First-principles data

Formula & Space group & Theory & Result \\
\hline
Be4CdTe5 & I-4m2 & PBEsol & zero-frequency electronic refractive index (directional average) 2.810 \\
potassium yttrium fluoride (KYF$_{4}$) & P4/mmm & PBEsol & zero-frequency electronic refractive index (directional average) 1.513; signed birefringence (n$_{ε}$ − n$_{ω}$) -0.035 \\